Formula, Space group, System, Theory, Remark, Surface energy [J/m²], observed
TiTaCN, R3m, "(11-20) surface, 9.2 Å film", r2SCAN, -, 3.10, -
tetragonal lanthanum nickel germanide (LaNi2Ge2), I4/mmm, "(100)-oriented surface, 6.2 Å film", AM05, -, 1.61, -
Ba2ScTaS6, R-3, "(11-20) surface, 14.1 Å film", PET-OMAD-S (machine-learned potential), -, 0.49, -
monoclinic Nb6C5 (110) surface, C2/m, 9.0 Å film, PBE, doubtful: it includes the strain energy of another functional's geometry, 2.70, -
trigonal Cd2AsCl (11-20) surface, P3m1, 8.8 Å film, MACE-MPA-0 (machine-learned potential), -, 0.05, -
tetragonal strontium bismuth antimonide (Sr4BiSb), I4mm, "(100)-oriented surface, 10.0 Å film", PET-OMat-S (machine-learned potential), -, 0.35, -
c-BP (110) surface, -, 16.1 Å film, rSCAN, doubtful: it includes the strain energy of another functional's geometry, 2.10, -
hexagonal close-packed Ir (0001) surface, -, 11.1 Å film, CHGNet 0.3.0 (machine-learned potential), -, 1.70, -
trigonal CdAs2O6 (11-20) surface, P-31m, 9.8 Å film, PBEsol, -, 1.12, -
hexagonal vanadium nitride (VN), P63mc, "(11-20)-oriented surface, 8.9 Å film", PBEsol, -, 1.77, -
TiSi2-type TiGe2 (001) surface, -, 8.7 Å film, MACE-MPA-0 (machine-learned potential), -, 1.41, -
monoclinic cadmium mercury telluride (Cd3HgTe4), Cm, "(010)-oriented surface, 9.2 Å film", PET-OMat-S (machine-learned potential), -, 0.13, -
tetragonal Co-Al compound CoAl4 (001) surface, I4/m, 7.5 Å film, LDA, doubtful: it includes the strain energy of another functional's geometry, 1.13, -
orthorhombic NiPdGeSi (110) surface, Pmm2, 9.3 Å film, SevenNet-0 (machine-learned potential), -, 0.51, -
C54-TiSi2 (100) surface, -, 5.9 Å film, PBE, doubtful: it includes the strain energy of another functional's geometry, 2.10, -
alpha-Ta2C (10-10) surface, P-3m1, 10.7 Å film, LDA, doubtful: it includes the strain energy of another functional's geometry, 4.23, -
Sn2Sb2SeTe4, Cm, "(010) surface, 6.1 Å film", r2SCAN, doubtful: it includes the strain energy of another functional's geometry, 0.12, -
orthorhombic tantalum oxide (Ta2O5), Cmmm, "(010)-oriented surface, 19.4 Å film", AM05, doubtful: it includes the strain energy of another functional's geometry, 0.59, -
trigonal Li-Ag compound LiAg2 (0001) surface, P-3m1, 13.7 Å film, RPBE, -, 0.40, -
orthorhombic magnesium zinc oxide (MgZn3O4), Amm2, "(010)-oriented surface, 11.9 Å film", PET-OMat-S (machine-learned potential), -, 2.46, -
trigonal titanium molybdenum nitride (TiMoN2), P-3m1, "(10-10)-oriented surface, 9.8 Å film", PBE, doubtful: it includes the strain energy of another functional's geometry, 1.91, -
sapphire (Al2O3), -, "(0001)-oriented surface, 8.7 Å film", WC, doubtful: it includes the strain energy of another functional's geometry, 2.03, "Al2O3 (R-3c): mean surface energy = 1 J/m² (from equilibrium with liquid nickel, sessile drop)"
Ruddlesden-Popper SnBa2O4 (001) surface, I4/mmm, 19.8 Å film, RPBE, doubtful: it includes the strain energy of another functional's geometry, 0.39, -
monoclinic titanium tantalum niobium carbide (Ti3Ta2NbC6), C2/m, "(100)-oriented surface, 14.0 Å film", PBEsol, doubtful: it includes the strain energy of another functional's geometry, 3.81, -
monoclinic Al2Ga3P4As (010) surface, Cm, 3.9 Å film, PBEsol, -, 0.71, -
orthorhombic Fe-Pt-Ni compound FePtNi (100) surface, Imm2, 6.7 Å film, EAM (force field), -, 2.62, -
SnGeSiN4, P21/m, "(010) surface, 7.9 Å film", r2SCAN, -, 2.01, -
orthorhombic PbCl2 (100) surface, -, 11.3 Å film, PBEsol, -, 0.40, -
tetragonal lutetium zirconium antimonide (LuZrSb), I4/mmm, "(100)-oriented surface, 8.5 Å film", PET-OMat-S (machine-learned potential), -, 1.19, -
delafossite AlAgO2 (11-20) surface, R-3m, 8.7 Å film, PET-MAD-S 1.6 (machine-learned potential), -, 1.36, -
SC16 GaAs (001) surface, -, 7.1 Å film, PET-OMAD-S (machine-learned potential), -, 0.35, "GaAs (F-43m): surface energy = 0.73 J/m² (single crystal, (110) face, indentation bend fracture)"
HgZn2S2Se, Imm2, "(100) surface, 7.9 Å film", PBEsol, -, 0.35, -